First-principles data

Within rev-vdW-DF2, a bilayer of BiTeI (Te-Bi-I from the bottom) in AbC BaC stacking (site letters run upward through the stack, cations lowercase and anions uppercase) (remark: not checked against measurements) is found to have a VBM energy with the top-side vacuum level set to zero of -6.069 eV and an E_CBM w.r.t. the vacuum above the top surface of -4.887 eV.
Within HISS, substitutional mercury on the tin site (Hg_Sn) in rutile SnO2 (spin-polarized, total moment 2 μB at charge state 0 and 1 μB at charge state -1) (remark: such barriers missed their lab check, and real ones can be far lower) is found to have a ΔEb for e⁻ capture (Marcus), initial charge state 0 of 0.41 eV, a classical hole trapping barrier from configuration-coordinate potential energy curves, defect charge -1 before capture of 0.48 eV and a Marcus barrier height for hole trapping at the defect with charge -1 of 0.37 eV.
O2* splitting into 2 O* on Rh(211) precovered with 1.7 hfac per nm² (1.78 nm² cell, hfac: hexafluoroacetylacetonate) was studied in harmonic transition-state theory on RPBE//rev-vdW-DF2 (remark: the layer has a lower arrangement that the search missed; the search may have missed a lower arrangement of the layer; any barrier to entering the layer is left out), where its log10 γ (reaction probability per gas-phase collision with the surface, no blocking by the layer, 300 °C) equals 0.0.
Within r2SCAN on HSE06 geometries, Ga on As's site next to Si on As's site in zinc-blende GaAs (F-43m) (charge 0, spin 1/2, about C1 symmetry, nucleus: Ga with 3 As at 2.43 to 2.47 Å and 1 Ga at 2.52 Å, 2.52 Å from the atom with the most spin) (remark: sensitive to the k-mesh; the isotropic part lacks core polarization; in a test radical the isotropic part was over 25% off the all-electron value) is found to have a ⁶⁹Ga isotropic hyperfine coupling of 155 MHz and a dipolar hyperfine coupling T(⁶⁹Ga) (A∥ = A_iso + 2T) of 47.9 MHz.
The chlorine–vacancy complex (Cl_O–V_Zr) in baddeleyite (ZrO2) (charge -1, on the O site with 3 Zr at 2.05 to 2.16 Å, atom: Cl with 1 O at 1.67 Å and 2 Zr at 2.94 to 3.25 Å, part of the defect) was studied in r2SCAN ΔSCF (remark: such values missed their lab check, which had only other elements), where its Cl 2p core-level binding energy shift relative to substitutional Cl on the O site in charge state +1 equals 0.76 eV, its initial-state contribution to the Cl 2p core-level shift relative to substitutional Cl on the O site in charge state +1 equals 0.92 eV and its final-state screening term in ΔEB(Cl 2p) relative to Cl_O(q = +1) equals -0.16 eV.
Within r2SCAN on HSE06 geometries, the arsenic–gallium complex (As_Si–Ga_Si) in low quartz (SiO2) (charge -1, spin 1/2, about C1 symmetry, nucleus: O with 2 Si at 1.60 to 1.61 Å, 4.21 Å from the atom with the most spin) (remark: this charge is never the stable one; in a test radical the isotropic part was over 25% off the all-electron value) is found to have a ¹⁷O Fermi contact term of -7.59 MHz and an anisotropic part b of the ¹⁷O hyperfine interaction (A∥ = a_iso + 2b) of -2.24 MHz.
Within r2SCAN+rVV10, a Ge atom (bonded to 4 Cl, and to 2 O of the surface) of intact adsorbed GeCl4 on hydroxylated monoclinic HfO2(-111) surface (2.3 terminal OH/nm², 2.3 bridging OH/nm²) (coverage 0.76 × 10¹⁴ cm⁻²) (remark: at best metastable, as a reacted form is lower) is found to have a length of the shortest germanium–chlorine bond of 2.22 angstrom, a maximum bond distance r_max(Ge–Cl) of 2.42 angstrom, a shortest adsorbate–surface Ge–O distance of 1.91 angstrom, a Ge-O bond length to surface (max) of 1.96 angstrom and a height above the topmost non-hydrogen atom of the adsorbate-free surface of 1.0 angstrom.
Within PBEsol on rescaled r2SCAN geometries, a free-standing 2.43 nm thick (010) film of HfSi2 (Cmcm) (16 atomic layers, both faces Si-terminated and cut 2.10 Å above the next Hf layer) (remark: not checked against measurements) is found to have a formation energy per atom relative to the bulk compound at 0 K (chemical potential of excess atoms taken from silicon in the diamond structure) of 0.144 eV/atom and an excess energy normalized by nominal surface area (T = 0 K, extra atoms referred to diamond-phase Si) of 1.76 J/m².